Within PBE0-D3(BJ)//ωB97X-D3(BJ), the gas-phase ion-pair formation e⁻ + Fe(CO)3(OH2) → Fe(CO)2(OH2)⁻ (as loosely held pieces) + CO⁺ + e⁻ (remark: not checked against measurements; a ground state's spin is unsure) is found to have a thermodynamic energy threshold E_thr at 0 K of 14.80 eV.
the gas-phase ion-pair dissociation e⁻ + SiCl3(NSi2H6) → SiCl2(NSi2H6)⁺ + Cl⁻ + e⁻ was studied in r2SCAN-D4//ωB97X-D3(BJ) (remark: not checked against measurements), where its thermodynamic energy threshold E_thr at 0 K equals 8.08 eV.
Within PBE0-D3(BJ)//ωB97X-D3(BJ), the reaction GaI(g) + e⁻ → Ga⁺(g) + I⁻(g) + e⁻ (remark: not checked against measurements) is found to have a thermodynamic energy threshold E_thr at 0 K of 6.56 eV.
Within ωB97M-V//ωB97X-D3(BJ), the gas-phase ion-pair dissociation e⁻ + TeOF4 → TeF4⁺ + O⁻ + e⁻ (remark: not checked against measurements; unsure, as CCSD(T) disagrees) is found to have a thermodynamic energy threshold E_thr at 0 K of 12.36 eV.
the H-loss channel forming CFClBr⁻ in DEA to gaseous CHFClBr was studied in PBE0-D3(BJ)//ωB97X-D3(BJ) (remark: not checked against measurements), where its thermodynamic energy threshold E_thr at 0 K equals 1.91 eV.
Within r2SCAN-D4//ωB97X-D3(BJ), the reaction AsOI(g) + e⁻ → AsI(g) + O⁻(g) (remark: not checked against measurements) is found to have a thermodynamic energy threshold E_thr at 0 K of 3.55 eV.
the electron-induced loss of a singly charged fluorine cation from gas-phase ReF3 leaving neutral ReF2 and 2 free electrons was studied in ωB97M-V//ωB97X-D3(BJ) (remark: not checked against measurements; unsure, as CCSD(T) disagrees), where its thermodynamic energy threshold E_thr at 0 K equals 22.25 eV.
gas-phase dissociative attachment (e + NiCl(OH) → OH + NiCl⁻) was studied in B2GP-PLYP-D3(BJ)//ωB97X-D3(BJ) (remark: not checked against measurements; a ground state's spin is unsure), where its thermodynamic energy threshold E_thr at 0 K equals 2.56 eV.